rutile SnO2 [P42/mnm], +1% biaxial strain in the (001) plane | DFT (PBE) | E_strain 1.775 meV atom⁻¹ | mean biaxial stress (tension positive) 2.515 GPa
C8Si5Zr3 [P3m1, no. 156], -1% uniaxial strain along [0001] | SevenNet-l3i5 (machine-learned potential) | E_strain 0.931 meV atom⁻¹ | uniaxial stress (tension positive) -2.343 GPa
CoGa5Ti [P4/mmm, no. 123], -1% uniaxial strain along [001] | PET-OMAD-S (machine-learned potential) | E_strain 0.473 meV atom⁻¹ | uniaxial stress (tension positive) -1.052 GPa
SnO (tin monoxide), ultrathin sheet, +0.75% uniaxial strain in its plane, at right angles to a shortest lattice vector | PET-OMat-S (machine-learned potential) | E_strain -0.017 meV atom⁻¹ | 2D uniaxial stress σ (positive in tension) -0.015 N/m